Compound, Space group, System, Method, Result, expt.
CdSe, P63mc, on the lattice of CdS, GLLB-SC, computed Eg (direct) 1.878 eV, "unstrained CdSe (hexagonal, P63mc): band gap 1.7 eV"
ZrSSe, P3m1, "ε_[11-20] = -1.2%, uniaxial", PBE+D3(BJ), mean transverse strain ε_trans 0.211 %, -
Ni4GeSi, P-6m2, -, PBEsol, E_form -0.45 eV atom⁻¹, -
InGa2Al2As5, Cm, -1% biaxial strain in the (001) plane, PBE, electron band mass 0.05 m₀, -